Computed values

GeN2OSi (Cm, #8)
functional: PBE
cell volume per atom: 13.2 A^3/atom

HfO4Ti (P-4m2, #115), at a pressure of 9 GPa
functional: r2SCAN
(V − V0)/V0: -4.207 %